## additional vanadium atom in the amorphous Ru72B28 matrix, initially placed in the largest voids and relaxed, averaged over sites
PBEsol on r2SCAN geometries results
remark: the same calculation in r2SCAN missed its lab check; a learned potential made the glass; single hops understate the barrier to diffusion
lowest single-hop migration barrier: 1.78 eV

## Pt atom dissolved interstitially in amorphous Pd80Si20, initially placed in the largest voids and relaxed, averaged over sites
RPBE on r2SCAN geometries results
remark: the same calculation in r2SCAN missed its lab check; a learned potential made the glass; some hops end in hardly any well; single hops understate the barrier to diffusion
lowest single-hop migration barrier: 0.80 eV